Computed values

| Crystal | Symmetry | Method | E$_{form}$ [eV/atom] | measured |
|---|---|---|---|---|
| CaPtIr$_2$O$_6$ | Cmmm | r2SCAN meta-GGA | -1.34 | - |
| nickelous nitrate | P2$_1$/c | r2SCAN+U | -0.59 | Ni(NO3)2 (phase not stated): formation enthalpy -99.2 kcal/mol (298 K) |
| Ac$_4$AsS$_3$ | I4/mmm | r2SCAN meta-GGA | -2.18 | - |
| Zr$_2$TaNb$_6$Pb | P4/mmm | DFT (PBEsol) | -0.02 | - |